Computed values

## CuCoGe in P-62m, No. 189
PBEsol results
electronic density of states near the Fermi level (within about 0.2 eV): 0.427 states/eV per atom
Hill-averaged shear modulus G_H: 45.35 GPa
VRH Young's modulus: 124.8 GPa
stiffness matrix element C11: 269.7 GPa
stiffness matrix element C12: 130.0 GPa
stiffness matrix element C13: 165.0 GPa

## Mg3Cu3Bi4 in P-43m, No. 215
LDA results
remark: doubtful
electronic density of states near the Fermi level (within about 0.2 eV): 0.362 states/eV per atom

## Rh6PdPt in Cmmm
LDA results
electronic density of states near the Fermi level (within about 0.2 eV): 1.525 states/eV per atom

## WNi4Al3 in I4/mmm, -1% uniaxial strain along [001]
r2SCAN results
electronic density of states near the Fermi level (within about 0.2 eV): 0.478 states/eV per atom
energy relative to the unstrained structure: 0.489 meV/atom
uniaxial stress (tension positive): -1.483 GPa

## Ir2AgZn5 in I4/mmm, No. 139, +0.5% [100] uniaxial strain
MS0 results
electronic density of states near the Fermi level (within about 0.2 eV): 0.385 states/eV per atom

## MnRuGe in P6_3/mmc, No. 194
PBEsol results
electronic density of states near the Fermi level (within about 0.2 eV): 0.571 states/eV per atom
spin polarization near the Fermi level: 10.35 %
largest local spin magnetic moment μ_spin: 2.599 Bohr magnetons
E_MCA (positive: easy axis, negative: easy plane): -0.049 meV/atom
volumetric magnetocrystalline anisotropy K_mc (positive for easy axis, negative for easy plane): -0.600 MJ/m³
local orbital moment on the most magnetic species: 0.017 Bohr magnetons

## gamma-MoC in P-6m2, +1.5% biaxial strain in the (0001) plane
LDA results
electronic density of states near the Fermi level (within about 0.2 eV): 0.216 states/eV per atom
Fermi velocity averaged over the Fermi surface: 5.759 10⁵ m/s
energy relative to the unstrained structure: 10.92 meV/atom
average in-plane stress (σ_xx + σ_yy)/2 (tensile > 0): 11.72 GPa

## Nb3Ru2Mo2 in R-3m, No. 166
vdW-DF3-opt1 results
electronic density of states near the Fermi level (within about 0.2 eV): 0.931 states/eV per atom

## Sc4RuCo in I422, at 4 GPa
r2SCAN+SOC results
electronic density of states near the Fermi level (within about 0.2 eV): 0.908 states/eV per atom

## FeCoGa in P3m1, No. 156, using the FeCoAl cell parameters
TASK results
electronic density of states near the Fermi level (within about 0.2 eV): 0.702 states/eV per atom
spin polarization near the Fermi level: -51.79 %
largest local spin magnetic moment μ_spin: 2.853 Bohr magnetons

## Cs2IrCl4IBr in I4mm, No. 107
vdW-DF-C09 results
electronic density of states near the Fermi level (within about 0.2 eV): 0.961 states/eV per atom
spin polarization near the Fermi level: -47.01 %
largest local spin magnetic moment μ_spin: 0.467 Bohr magnetons

## Ta5Pd2 in I4/mmm, No. 139, +3.6% [100] uniaxial strain
WC results
electronic density of states near the Fermi level (within about 0.2 eV): 0.888 states/eV per atom

## MoAu7 in P-6m2
AM05 results
electronic density of states near the Fermi level (within about 0.2 eV): 0.644 states/eV per atom

## Te3As4 in R-3m, No. 166, biaxially strained by +2.4% in the (0001) plane, cell otherwise fixed
LDA results
electronic density of states near the Fermi level (within about 0.2 eV): 0.064 states/eV per atom

## CdCuO2 in I-42d, No. 122
PBEsol+SOC results
electronic density of states near the Fermi level (within about 0.2 eV): 0.536 states/eV per atom
largest local spin magnetic moment μ_spin: 0.538 Bohr magnetons
maximum absolute m_orb over all atomic sites: 0.078 Bohr magnetons

## Cu2HgSnSTe3 in Cm, No. 8, +3% [010] uniaxial strain
LDA results
electronic density of states near the Fermi level (within about 0.2 eV): 0.059 states/eV per atom

## GaAlNAs in Pmm2, No. 25
LDA (VWN) results
electronic density of states near the Fermi level (within about 0.2 eV): 0.159 states/eV per atom
Fermi velocity averaged over the Fermi surface: 3.493 10⁵ m/s

## TiGe in P6_3/mmc, No. 194
r2SCAN results
electronic density of states near the Fermi level (within about 0.2 eV): 0.275 states/eV per atom
Fermi velocity averaged over the Fermi surface: 3.368 10⁵ m/s

## NiAs-type titanium monoselenide
LDA results
electronic density of states near the Fermi level (within about 0.2 eV): 0.672 states/eV per atom
Fermi velocity averaged over the Fermi surface: 2.309 10⁵ m/s

## GePtS2Te2 in P-3m1, No. 164, using the GeSnS2Te2 cell parameters
HSE06 results
electronic density of states near the Fermi level (within about 0.2 eV): 0.190 states/eV per atom

## cubic perovskite SrTaO3, +4.5% (110) biaxial strain
PBEsol results
electronic density of states near the Fermi level (within about 0.2 eV): 0.241 states/eV per atom
energy relative to the unstrained structure: 44.01 meV/atom
average in-plane stress (σ_xx + σ_yy)/2 (tensile > 0): 11.73 GPa

## Mn4Co5 in I4/mmm
r2SCAN+rVV10 results
electronic density of states near the Fermi level (within about 0.2 eV): 0.448 states/eV per atom
spin polarization near the Fermi level: -18.66 %
largest local spin magnetic moment μ_spin: 3.469 Bohr magnetons

## TiIrGe in P-6m2, No. 187
LDA results
electronic density of states near the Fermi level (within about 0.2 eV): 0.628 states/eV per atom
Fermi velocity averaged over the Fermi surface: 4.456 10⁵ m/s

## ScTi2Mn3 in P4/mmm, No. 123
MS-B86bl results
remark: doubtful
electronic density of states near the Fermi level (within about 0.2 eV): 0.979 states/eV per atom
spin polarization near the Fermi level: -75.63 %
largest local spin magnetic moment μ_spin: 1.634 Bohr magnetons

## La2FeNiO6 in R-3
LDA results
electronic density of states near the Fermi level (within about 0.2 eV): 0.529 states/eV per atom
spin polarization near the Fermi level: -91.02 %

## HfCuIr2Co2Al2 in P-4m2, +3% biaxial strain in the (001) plane
HSE06 results
electronic density of states near the Fermi level (within about 0.2 eV): 0.157 states/eV per atom

## CrCo5Cu2 in I4/mmm, No. 139
AM05 results
remark: doubtful
electronic density of states near the Fermi level (within about 0.2 eV): 1.281 states/eV per atom
spin polarization near the Fermi level: -58.69 %
largest local spin magnetic moment μ_spin: 1.841 Bohr magnetons

## WIr3 in Pm-3m, No. 221
HSE06 results
electronic density of states near the Fermi level (within about 0.2 eV): 0.525 states/eV per atom
Fermi velocity averaged over the Fermi surface: 5.512 10⁵ m/s

## FeTi2Si2 in Immm, No. 71
TM results
electronic density of states near the Fermi level (within about 0.2 eV): 0.721 states/eV per atom

## AuSnSb in C2, No. 5
r2SCAN results
electronic density of states near the Fermi level (within about 0.2 eV): 0.060 states/eV per atom

## Ta3TiC2Pb2 in P3m1, No. 156
rev-vdW-DF2 results
electronic density of states near the Fermi level (within about 0.2 eV): 0.454 states/eV per atom

## AgAl7 in Fm-3m, No. 225
HSE06 results
electronic density of states near the Fermi level (within about 0.2 eV): 0.232 states/eV per atom